{"compound": "YNiCoO4", "space_group": "Pnma", "method": "r2SCAN+U", "magnetic moment per atom [μB/atom]": 0.29}
{"compound": "MgCoS2", "space_group": "R3m", "method": "r2SCAN+rVV10", "cell volume per atom [A^3/atom]": 20.3}
{"compound": "TaNb2Se5", "space_group": "P21/m", "method": "r2SCAN+rVV10", "remark": "the magnetic order is undecided", "maximum atomic magnetic moment μ_max [μ_B]": 1.07, "magnetic energy difference ΔE = E_other − E_FM (lowest-energy other order) [meV per magnetic atom]": -3}
{"compound": "Na2MgSc2Te5", "space_group": "P3m1", "method": "r2SCAN+rVV10", "cell volume per atom [A^3/atom]": 28.3}
{"compound": "Mg5TiO6", "space_group": "P-3m1", "method": "r2SCAN meta-GGA", "ρ [g/cm^3]": 3.90, "decomposition energy (negative if stable) [meV atom⁻¹]": 59, "atomisation energy per atom [eV per atom]": 5.41}
{"compound": "BiSb2Se5", "space_group": "C2/m", "method": "r2SCAN+rVV10", "ρ [g/cm^3]": 6.26, "decomposition energy (negative if stable) [meV atom⁻¹]": 26, "atomisation energy per atom [eV per atom]": 3.00}
{"compound": "Ti9V2Co2NiC11", "space_group": "P4/mmm", "method": "r2SCAN meta-GGA", "modulus of rigidity (G) [GPa]": 160, "E-modulus [GPa]": 395}
{"compound": "Mn3TiN3", "space_group": "P4/mmm", "method": "r2SCAN meta-GGA", "cell volume per atom [A^3/atom]": 10.2}
{"compound": "Mg2HfV", "space_group": "P4/nmm", "method": "r2SCAN meta-GGA", "formation enthalpy [eV per atom]": 0.01}
{"compound": "ScNi3H", "space_group": "P63/mmc", "system": "(10-10) slab, ISPIN = 1", "method": "r2SCAN meta-GGA", "surface energy σ [J m⁻²]": 1.83}
{"compound": "Ti5V2FeC8", "space_group": "I4/mmm", "system": "double counting: fixed, bands: pbesol, kelvin: 600", "method": "PBEsol+DMFT at 600 K with a fixed double counting, paramagnetic", "energy gap from paramagnetic DMFT [eV]": 0.0, "mass enhancement m*/m from DFT+DMFT": 1.24, "DMFT Sommerfeld coefficient per mole of formula units [mJ/(mol K²)]": 9.3, "largest long-time local moment (z component, paramagnetic DMFT) [μ_B]": 0.38, "max. local √⟨m_z²⟩ (DMFT) [μ_B]": 1.74}
{"compound": "Lu2BeO4", "space_group": "Fddd", "method": "r2SCAN meta-GGA", "cell volume per atom [A^3/atom]": 11.6}
{"compound": "Ge3Se7", "space_group": "C2", "method": "r2SCAN+rVV10", "formation enthalpy [eV per atom]": -0.26}
{"compound": "Zr3Si", "space_group": "I-4", "method": "r2SCAN meta-GGA", "cell volume per atom [A^3/atom]": 20.7}
{"compound": "ScS2", "space_group": "Pnma", "method": "r2SCAN+rVV10", "ρ [g/cm^3]": 2.80, "decomposition energy (negative if stable) [meV atom⁻¹]": 163, "atomisation energy per atom [eV per atom]": 5.14}
{"compound": "HfNbFe3Al", "space_group": "R3m", "method": "DFT (PBEsol)", "compression modulus [GPa]": 192}
{"compound": "Fe3Ni3C", "space_group": "Pbcm", "method": "DFT (PBEsol)", "modulus of rigidity (G) [GPa]": 57, "E-modulus [GPa]": 157}
{"compound": "BiPaS4", "space_group": "Pmc21", "method": "r2SCAN+rVV10", "ρ [g/cm^3]": 7.23, "decomposition energy (negative if stable) [meV atom⁻¹]": 27, "atomisation energy per atom [eV per atom]": 4.78}
{"compound": "NiInAlO4", "space_group": "P2221", "method": "r2SCAN+U", "ρ [g/cm^3]": 5.69}
{"compound": "CdV2O6", "space_group": "Pbcn", "method": "G0W0@r2SCAN, before the exciton", "one-shot GW bandgap before subtracting the exciton binding energy [eV]": 3.69}
{"compound": "Sr2V2O5", "space_group": "Pnma", "method": "r2SCAN+U", "cell volume per atom [A^3/atom]": 13.7}
{"compound": "CuOsO3", "space_group": "I4122", "method": "r2SCANh", "formation enthalpy [eV per atom]": -0.69}
{"compound": "AgZn2InSe4", "space_group": "I-4", "system": "light: sun, lifetime: 1, gap: own, bands: semilocal, shift: 0.58", "method": "a device simulation on DFT inputs", "remark": "with an input set by hand", "solar cell efficiency [%]": 17.6, "PV cell open circuit voltage under solar irradiation [V]": 0.72, "short-circuit current per unit incident power under solar illumination [mA/W]": 322, "fill factor under solar illumination [%]": 76}
{"compound": "Si3B22C4", "space_group": "Cm", "method": "HSE06 hybrid DFT", "computed lowest direct bandgap [eV]": 3.38}